HSE06@PBE run on MoS4Se4W3 (Pmm2), +2% (010) biaxial strain, out-of-plane dimension fixed finished: calculated smallest direct gap = 1.267 eV
r2SCAN run on Hf2N4TiZr (C2/m) finished: volume = 11 Å³/atom
PBEsol run on Al3GaTe4 (I422) finished: lattice constant a = 7.986 Å, lattice constant c = 6.577 Å, density = 5.235 g/cm³, mean distance to the nearest neighbour = 2.805 Å, shortest distance from Al to its first shell of neighbours = 2.644 Å, longest distance from Al to its first shell of neighbours = 3.353 Å
PBE run on O3W (Pm-3m), under biaxial strain of +1% in the (110) plane finished: energy relative to the unstrained cell = 3.724 meV/atom, mean in-plane stress, positive in tension = 4.250 GPa
PBE run on NiZnO2 (P1) (remark: doubtful: the gap is so narrow that the bands may be inverted) finished: hole mass (harmonic mean over directions) = 0.485 m_e
PBE run on Pb2FeBiO6 (Fm-3m), at 5 GPa (remark: not the ground state) finished: density of states within about 0.2 eV of the Fermi level = 0.202 states/eV per atom, spin polarisation near the Fermi level = -79.13 %, largest spin moment on one atom = 2.505 μB
LDA run on Bi2GaO6Sc (R-3), under biaxial strain of -3% in the (0001) plane finished: hole mass (harmonic mean over directions) = 1.532 m_e
PBEsol run on cubic BaO3Ti (Pm-3m), under biaxial strain of +1.5% in the (110) plane finished: density = 5.993 g/cm³, mean distance to the nearest neighbour = 2.162 Å, shortest distance from Ti to its first shell of neighbours = 1.999 Å, longest distance from Ti to its first shell of neighbours = 2.022 Å, strain normal to the (110) plane = -0.837 %; vs experiment: unstrained BaO3Ti (cubic perovskite, Pm-3m): density 6 g/cm³ (approximate)
PBE run on melilite-type La2N4O3Si3 finished: hole mass (harmonic mean over directions) = 1.456 m_e, shear modulus (Hill average) = 81.26 GPa, Young's modulus (Hill average) = 206.3 GPa, elastic constant C11 = 274.1 GPa, elastic constant C12 = 110.8 GPa
LDA run on MgPb3S2Se2 (Cm) finished: hole mass (harmonic mean over directions) = 0.187 m_e
rev-vdW-DF2 run on H2OSn2 (C2/m) finished: mean electron effective mass = 0.69 m_e
PBEsol run on PbCdSeTe (R3m), +3% uniaxial strain along [11-20], other dimensions held finished: energy relative to the unstrained cell = 5.784 meV/atom, uniaxial stress, positive in tension = 2.263 GPa
PBE+rVV10L run on NiAs-type FeTe, uniaxial strain ∥ [0001]: -1% finished: net magnetic moment = 0.7 μB/atom
PET-MAD-S 1.6 (machine-learned potential) run on Hg2SSe (P-4m2), uniaxial strain ∥ [001]: -0.5% (remark: without LO-TO splitting) finished: highest zone-center phonon frequency = 217 cm-1
MACE-MPA-0 (machine-learned potential) run on Co3IrSi4 (R3) finished: volume = 11 Å³/atom
PBEsol run on CuIn2Sn2 (C2/c), +1% biaxial strain in the (100) plane finished: density of states within about 0.2 eV of the Fermi level = 0.419 states/eV per atom, mean in-plane stress, positive in tension = 0.972 GPa